{"formula": "oxammite (C2H10N2O5)", "case": "under 2 GPa", "xc": "HSE06+D3(BJ)", "mean electron mass [m_e]": 1.60}
{"formula": "Cr3As2O8", "sg": "P-1", "xc": "PBEsol", "remark": "not the ground state", "mean electron mass [m_e]": 0.56}
{"formula": "KAlSe2", "sg": "I4/mcm", "case": "biaxially strained by +1.2% in the (001) plane", "xc": "PBEsol+D3(BJ)", "remark": "doubtful", "mean electron mass [m_e]": 0.22}
{"formula": "LaYO2Te", "sg": "I4mm", "case": "-2.4% equibiaxial strain in (001), other strain components zero", "xc": "BLYP", "mean electron mass [m_e]": 6.32}
{"formula": "Cd3BeS2Te2", "sg": "Pm", "case": "biaxially strained by +0.75% in the (001) plane", "xc": "HSE06", "mean electron mass [m_e]": 0.17}
{"formula": "half-Heusler TiPtGe", "sg": "F-43m", "case": "+1.2% biaxial strain in the (110) plane", "xc": "PBEsol", "remark": "doubtful", "mean electron mass [m_e]": 0.52}
{"formula": "Sc3Ga3WO12", "sg": "R3", "xc": "PBEsol", "remark": "doubtful", "mean electron mass [m_e]": 3.21}
{"formula": "Zr3Pd4Sb4", "sg": "I-42m", "xc": "PBEsol", "mean electron mass [m_e]": 0.52}
{"formula": "Hf2PtS6", "sg": "C2/m", "case": "under 6 GPa", "xc": "HLE17", "remark": "doubtful", "mean electron mass [m_e]": 1.21}
{"formula": "lanthanum yttrium oxide", "sg": "P-6m2", "case": "biaxially strained by +0.8% in the (0001) plane", "xc": "LDA", "mean electron mass [m_e]": 0.52}
{"formula": "FrCsAu6Se4", "sg": "C2/m", "xc": "PBEsol", "remark": "doubtful", "mean electron mass [m_e]": 0.32}
{"formula": "Cl", "sg": "Pbca", "xc": "rVV10", "mean electron mass [m_e]": 1.35}
{"formula": "TlNiAlF6", "sg": "P312", "case": "+1.2% biaxial strain in the (0001) plane", "xc": "mBJ", "mean electron mass [m_e]": 6.21}
{"formula": "defect chalcopyrite cadmium aluminum selenide", "sg": "I-4", "case": "biaxially strained by +0.8% in the (001) plane", "xc": "PBEsol", "mean electron mass [m_e]": 0.18}
{"formula": "PbP2O6", "sg": "P-31m", "case": "under 7.5 GPa", "xc": "LDA", "mean electron mass [m_e]": 0.80}
{"formula": "AlB3N4", "sg": "Amm2", "xc": "PBEsol", "mean electron mass [m_e]": 0.62}
{"formula": "SnGe4S3Te2", "sg": "R3m", "case": "biaxially strained by +0.8% in the (0001) plane", "xc": "LDA", "remark": "doubtful: it relaxed to a cell whose proportions differ from the given one's by over 8%", "mean electron mass [m_e]": 0.11}
{"formula": "Sb4Ta2O11", "sg": "P-1", "xc": "r2SCAN", "remark": "doubtful", "mean electron mass [m_e]": 1.12}
{"formula": "LaLuS3", "sg": "Pnma", "xc": "PBEsol", "mean electron mass [m_e]": 0.98}
{"formula": "LiBSe2", "sg": "I-42d", "xc": "PBEsol", "mean electron mass [m_e]": 0.40}
{"formula": "Bi2Si3O9", "sg": "P63/m", "case": "-1.5% biaxial strain in the (10-10) plane", "xc": "PBEsol", "mean electron mass [m_e]": 0.89}
{"formula": "BiF3", "sg": "P63/mmc", "xc": "r2SCAN", "mean electron mass [m_e]": 1.84}
{"formula": "V2MoO8", "sg": "P1", "case": "P1 configuration", "xc": "r2SCAN", "mean electron mass [m_e]": 1.00}
{"formula": "BeCd3Se2Te2", "sg": "Pmm2", "xc": "PBEsol", "mean electron mass [m_e]": 0.09}
{"formula": "CS14", "sg": "R-3m", "case": "at 1.5 GPa", "xc": "r2SCAN+D4", "mean electron mass [m_e]": 0.52}
{"formula": "ScAl4N5", "sg": "Immm", "case": "-3.6% biaxial strain in the (001) plane, other dimensions held", "xc": "PBEsol", "mean electron mass [m_e]": 0.44}
{"formula": "lanthanum lutetium oxide", "sg": "P3m1", "case": "ε_[11-20] = +1.5%, uniaxial", "xc": "PBEsol", "mean electron mass [m_e]": 1.08}
{"formula": "CdZnPbSe4", "sg": "I-4", "case": "on the lattice of CdZnSnSe4", "xc": "r2SCAN", "mean electron mass [m_e]": 0.10}
{"formula": "In3AlP2Sb2", "sg": "Cm", "xc": "PBEsol", "mean electron mass [m_e]": 0.05}
{"formula": "C6H4N2O", "sg": "P2_1/c", "case": "under 0.5 GPa", "xc": "rVV10", "remark": "doubtful: the result may have an error that comes from the set-up or the analysis", "mean electron mass [m_e]": 7.73}
{"formula": "Tl5Br4I", "sg": "C2/m", "case": "biaxially strained by -1.5% in the (001) plane", "xc": "r2SCAN", "remark": "doubtful", "mean electron mass [m_e]": 0.33}
{"formula": "AlGaTe2", "sg": "Cm", "case": "biaxially strained by -3% in the (001) plane", "xc": "rVV10", "remark": "doubtful", "mean electron mass [m_e]": 0.25}